- AlRb3H6 [#225]: DFT (PBEsol) (remark: doubtful) hole mass (harmonic mean over directions) 1.708 m_e
- thortveitite (Sc2Si2O7) [#12]: HSE06+BSE binding energy of the lowest direct exciton 1.139 eV, energy of the lowest bright exciton 5.841 eV, refractive index at 589 nm with excitons 1.870 [measured: refractive index 1.756 (thortveitite, single crystal, at 589 nm, least principal value)]
- Mg2ScPd3 [P4/mmm]: DFT (PBEsol) calculated band gap 0.00 eV
- InAu2Ca [#225]: optB88-vdW (remark: doubtful: it includes the strain energy of another functional's geometry) formation energy -0.66 eV per atom
- Mo2VZr2 [#166]: r2SCAN meta-GGA formation energy 0.10 eV per atom
- face-centered tetragonal In, +1% uniaxial strain parallel to [001]: PBEsol+D3(BJ) (remark: doubtful: the k-mesh, or the interpolation on it, may be too coarse) energy relative to the unstrained cell 0.354 meV/atom, uniaxial stress, positive in tension 0.263 GPa
- Al3ZnSc2 [#166]: DFT (PBEsol) lowest optical phonon at the zone centre (negative if imaginary) 118.3 cm⁻¹, resistivity from phonons at 300 K (in the basal plane) 22.74 μΩ cm, resistivity from phonons at 300 K (along c) 18.53 μΩ cm, electron-phonon coupling constant λ 0.297, electrons' mean free path at 300 K 6.319 nm
- ZnLiP [#186]: optPBE-vdW formation energy -0.55 eV per atom